Calculated properties

Formula	System	Theory	Remark	¹⁷O NMR quadrupolar coupling parameter C_Q [MHz]	Electric field gradient asymmetry parameter
amorphous InGaZnO4 of low density (5.53 g/cm³)	O atom (bonded to 1 In, 1 Ga and 2 Zn; 3.01 Å from the defect) at interstitial H (charge -1; as H on metal; nearest metals Zn at 1.7 Å, Zn at 1.9 Å, Zn at 2.1 Å, Ga at 2.7 Å and Zn at 2.7 Å)	r²SCAN	such values missed their lab check; a learned potential made the glass; usually not the lowest form at this charge	3.41	0.39